Computed values

Compound & System & Method & Remark & Result \\
\hline
amorphous mixed oxide of indium, gallium and zinc in the atomic proportions 2:3:1 & O atom (neighbours Ga at 1.90 Å (which has 5 O), Ga at 1.94 Å (5 O), Ga at 1.98 Å (5 O), Zn at 2.15 Å (5 O); 2.46 Å from the defect) at interstitial H (charge 0; as H on metal; nearest metals Zn at 1.8 Å, Ga at 2.6 Å, Ga at 2.7 Å, Ga at 2.9 Å and Zn at 3.1 Å) & HSE06 on r2SCAN geometries & a learned potential made the glass; this form is never the stable one in HSE06 & net s spin on the atom (in its PAW sphere) 0.005 electrons; net p spin on the atom (in its PAW sphere) 0.071 electrons \\
bare TiN(100) & reaction [C6H4N3]* + Ru(EtCp)2 → EtCp* + [C6H4N3]Ru(EtCp)* (Ru(EtCp)2 = bis(ethylcyclopentadienyl)ruthenium) at a full inhibitor layer of benzotriazole (bound by benzotriazole → C6H4N3* + ½ H2; 5.0 per nm²), less one molecule per cell,, 1.78 nm² cell, gas at 10 Pa & transition-state theory on rev-vdW-DF2//r2SCAN+rVV10 & not checked against measurements; from a constrained structure, not a true saddle; the final products' energy is unknown; with estimated vibrations & log10 of the net rate per site in s⁻¹, ignoring competing reactions (150 °C) -107.3; log10 of the net rate per site in s⁻¹, ignoring competing reactions (250 °C) -87.0; log10 of the net rate per site in s⁻¹, ignoring competing reactions (350 °C) -73.1 \\